DFT results

Calculations on a bilayer of α-In2Se3-type Ga2Te3 (fourfold side down) on α-In2Se3-type Ga2Te3 (fourfold side up) in AcBbA AbBcA stacking (bottom-up stacking notation, uppercase anions) with HSE06-D3(BJ) on r2SCAN+rVV10 geometries (remark: not checked against measurements; a layer's own planes slip at some shifts, so it may keep its form only by symmetry; sensitive to the layer spacing, which this method didn't relax) yield a relative energy (AcBbA BcCaB stacking taken as zero) of 157.42 meV per unit cell.